Calculated properties

Task: estimate the rev-vdW-DF2 result for an ordered monolayer of the amine C8H19N (R-NH2 → RNH2*, R = octyl) on pristine (110) face of RuO2 (3.4 molecules per nm², 2 per cell) (remark: this kind of calculation missed its lab check; r2SCAN+rVV10's magnetism here may be an artefact; such changes were mostly too negative; without spin, though the layer may be magnetic).
Answer: change in work function on coating -1.90 eV

Task: estimate the r2SCAN+rVV10 on rev-vdW-DF2 geometries result for an ordered monolayer of the phosphonic acid C18H39O3P (R-PO(OH)2 → RPO3H* + ½ H2, R = octadecyl) on bare WC(0001), ending in W (4.55 molecules per nm², 1 per cell) (remark: this kind of calculation missed its lab check; such changes were mostly too negative).
Answer: change in work function on coating -3.05 eV

Q: What does r2SCAN+rVV10 on rev-vdW-DF2 geometries give for an ordered monolayer of the phosphonic acid C6H2F5O3P (R-PO(OH)2 → RPO3H* + ½ H2, R = pentafluorophenyl) on pristine (100) face of TiN (3.74 molecules per nm², 2 per cell) (remark: this kind of calculation missed its lab check; such changes were mostly too negative)?
A: The change in work function on coating is 1.84 eV.

Task: estimate the rev-vdW-DF2 result for an ordered monolayer of the phosphonic acid C12H11O3P (R-PO(OH)2 → RPO3H* + H*, R = biphenyl-4-yl, H* on a surface anion) on ZrO2(-111) (monoclinic, clean surface) (2.25 molecules per nm², 1 per cell) (remark: this kind of calculation missed its lab check; such changes were mostly too negative; protons moved, so the layer isn't quite the equation's product).
Answer: change in work function on coating (the step in the vacuum level, with no band bending) -1.28 eV